Q: What does rev-vdW-DF2 give for Ru(EtCp)2 adsorbed on Ru(0001) precovered with 7.5 O per nm² (surface cell area 1.59 nm²)?
A: The Bader net charge Q$_{ads}$ is 0.35 e, the ΔΦ (after minus before adsorption) is -1.65 eV and the highest harmonic vibrational frequency of the adsorbate is 3154 cm-1.

Q: What does r2SCAN+rVV10 give for SiMe4 adsorbed on α-cristobalite SiO2(101) with 4.9 Si-CH3 per nm² (molecularly adsorbed at 0.61 per nm²)?
A: The sum of the net atomic Bader charges over the adsorbate is 0.01 e and the adsorption-induced vacuum level shift is -0.01 eV.